Within PBEsol, a neutral vacancy on the Co sublattice in Fe$_2$Co (R32, no. 155) (24-site supercell, μ_Fe at the Fe-rich limit) (remark: doubtful) is found to have a ΔE$_f$ of 2.2 eV.

CdHgZn2S4 (P3m1) (under +2.4% of biaxial strain in the (0001) plane) was studied in PW91, where its theoretical largest eigenvalue gap in the neighborhood of the Fermi level equals 0.761 eV and its theoretical electronic gap between occupied and empty levels equals 0.761 eV.

Within PW91, Zn$_2$SeTe (P3m1, no. 156) is found to have a formation energy per atom of -0.5 eV/atom.

Within SevenNet-l3i5 (machine-learned potential), a B dopant on a C site (site 1 of 3) in Nb$_2$CN (Pm, no. 6) (1 out of 6) is found to have a substitutional energy of -0.5 eV.

I substituting for Te (site 3 of 7) in Mo4SeTe7 (P3m1) (1 in 21) was studied in HSE06 (remark: doubtful: the moment doesn't fit the electron count, so bands are partly filled on this k-mesh), where its theoretical largest eigenvalue gap in the neighborhood of the Fermi level equals 0.528 eV, its theoretical electronic gap between occupied and empty levels equals 0.000 eV, its total magnetization of the cell equals 0.508 Bohr magnetons and its maximum atom-resolved spin moment equals 0.098 Bohr magnetons.

Within LDA, In substituting for Ni in Ni (Fm-3m) (6.25% In) is found to have a density of states N(E) averaged over approximately E$_F$ ± 0.4 eV of 1.455 states/eV per atom, a near-E$_F$ spin polarization of -56.32 % and a maximum atom-resolved spin moment of 0.544 Bohr magnetons.

AgAuTe (Cmcm) was studied in PBEsol+D3(BJ), where its theoretical E$_{gap}$ equals 0.0 eV.

A sheet of HgSO4 (Pmn21) (2 layers) was studied in HSE06@PBE, where its CBM depth below vacuum equals 4.7 eV.

Sc$_2$SeTe$_2$ (R$\bar{3}$m, no. 166) was studied in PBE+D3(BJ), where its density of states N(E) averaged over approximately E$_F$ ± 0.2 eV equals 0.113 states/eV per atom.

Within LDA, neutral antisite Ga on the As sublattice (site 2 of 2) in Ga$_2$PAs (R3m, no. 160) (32-atom supercell) is found to have a mean outward displacement of first-shell atoms from the defect site of 0.001 angstrom and a displacement d$_{max}$ of the most displaced host atom of 0.053 angstrom.

A slab model of the (110) surface of GaAs (thickness ~10 Å, Sb replacing the outermost As atoms) was studied in HSE06@PBE, where its theoretical direct band gap equals 1.384 eV.

Within HSE06, S substituting for Cl in FeOCl (P2/c) (1 in 12) is found to have a total magnetization of the cell of 1 Bohr magnetons and a maximum atom-resolved spin moment of 3.894 Bohr magnetons.

Within SCAN, the (010) surface of CrF2 (P21/c) (11.6 Å film) is found to have a work function φ of 3.9 eV.

BC$_2$N (P222$_1$, no. 17) was studied in PBE, where its cell length a equals 3.600 angstrom, its b lattice parameter equals 3.649 angstrom and its lattice constant c equals 3.606 angstrom.

Within HSE06@PBE, the (11-20) surface of Cs2PtC2 (P-3m1) (11.5 Å film) is found to have a CBM depth below vacuum of 1.0 eV.

The (11$\bar{2}$0) face of LiAlS$_2$ (P3m1, no. 156) (11.3 Å thick) was studied in HSE06@PBE, where its VBM depth below vacuum equals 6.8 eV.

La$_3$YAl$_4$O$_{12}$ (Im$\bar{3}$m, no. 229) was studied in SevenNet-0+D3(BJ) (machine-learned potential), where its mean atomic volume equals 11 Å³ per atom.

Within PBE, the (1 1 0) face of CoNiSi (F$\bar{4}$3m, no. 216) (5.7 Å thick) is found to have a net magnetization of 0.5 μB/atom.

CdZnSeTe (P3m1, no. 156) was studied in PBE+D3(BJ), where its theoretical largest eigenvalue gap in the neighborhood of the Fermi level equals 0.593 eV and its theoretical electronic gap between occupied and empty levels equals 0.593 eV.

The (11$\bar{2}$0) face of AlB2-type ThAl$_2$ (8.8 Å thick) was studied in PBEsol, where its work function φ equals 4.1 eV.

Within PBE, the (0 0 1) face of PtSnSe (P2$_1$3, no. 198) (9.5 Å thick) is found to have a VBM depth below vacuum of 5.1 eV.

An atomically thin sheet of HfSSe (P2/m, no. 10) (2-layer stack) was studied in SevenNet-0+D3(BJ) (machine-learned potential), where its cleavage energy equals 0.4 J/m².

Within vdW-DF, an atomically thin sheet of tetragonal LaOBiS$_2$ (1-layer-thick film) is found to have a VBM depth below vacuum of 5.2 eV.

Cr substituting for Ge (4-fold site) in Sn3Ge3N8 (R-3m) (1 in 6) was studied in r2SCAN (remark: doubtful), where its theoretical largest eigenvalue gap in the neighborhood of the Fermi level equals 0.366 eV.

Within PBEsol, Ca$_4$SeO$_3$ (Pm$\bar{3}$m, no. 221) is found to have a mean atomic volume of 17 Å³ per atom.

Neutral antisite Ga on the S sublattice (site 2 of 4) in In$_3$Ga$_9$Te$_2$SeS$_9$ (P31m, no. 157) (24-atom supercell) was studied in LDA (remark: doubtful: the moment doesn't fit the electron count, so bands are partly filled on this k-mesh), where its total magnetization of the cell equals 0.710 Bohr magnetons and its maximum atom-resolved spin moment equals 0.111 Bohr magnetons.

Zr3MoC4 (R-3m) was studied in PET-OMat-S (machine-learned potential), where its bulk modulus equals 240 GPa.

The (1 1 0) face of zinc-blende FeN (F$\bar{4}$3m, no. 216) (9.0 Å thick) was studied in PET-OMat-S (machine-learned potential), where its specific surface energy equals 1.4 J/m².

The (1 0 0) face of YScInN$_3$ (C2/m, no. 12) (4.9 Å thick) was studied in PBEsol, where its nearest-neighbor distance averaged over all atoms equals 2.248 angstrom, its film thickness measured between the outermost atomic centers equals 3.394 angstrom and its min. internuclear distance equals 2.144 angstrom.

Within LDA, the (11$\bar{2}$0) face of CdHgSeTe (P3m1, no. 156) (4.6 Å thick) is found to have a VBM depth below vacuum of 5.7 eV.

Within PBE, GeWO5 (Pmc21) (remark: doubtful) is found to have a reciprocal of the direction-averaged inverse hole effective mass of 6.293 m_e.

An atomically thin sheet of GeO (P4/nmm, no. 129) (5-layer stack) was studied in r2SCAN+rVV10, where its electron effective mass m* equals 0.32 m_e.